Simulation summary

* GaIr3La2Si4 [P-4m2]: DFT-HSE06 (remark: doubtful: it includes the strain energy of another functional's geometry) heat of formation -0.99 eV per atom